Calculated properties

compound	symmetry	case	functional	nearest-neighbour distance dNN of Hf (neighbour: O), charge +1 [angstrom]	displacement of Hf from the lattice site in charge state +1 [angstrom]	nearest-neighbour distance dNN of Hf (neighbour: O), charge 0 [angstrom]	displacement of Hf from the lattice site in charge state 0 [angstrom]
cubic lanthanum oxide	Ia-3	Hf_La, Wyckoff 8a site, 6-fold coordinated by O, mean neighbour distance 2.45 Å	DD-RSH-CAM	2.15	0.00	2.11	0.01